Calculated properties

CaSn2Bi2 (space group Cmcm), (001) surface, 6.9 Å film by DFT (r2SCAN) -> density of states within about 0.2 eV of the Fermi level 0.528 states/eV per atom
scandium nickel aluminum silicide Sc3NiAl3Si2 (space group P-62m, No. 189), (10-10)-oriented surface, 5.7 Å film by DFT (LDA) -> density of states within about 0.2 eV of the Fermi level 0.441 states/eV per atom
Ti7Rh intermetallic (space group Immm, No. 71), (100)-oriented surface, 7.7 Å film by r²SCAN+D3(BJ)+SOC -> density of states within about 0.2 eV of the Fermi level 1.286 states/eV per atom
NbPt4Pd2 intermetallic, (110)-oriented slab, about 11 Å thick (on the ordered crystal's own axes), with Zn for the outermost Pd by DFT (LDA) -> density of states within about 0.2 eV of the Fermi level 0.632 states/eV per atom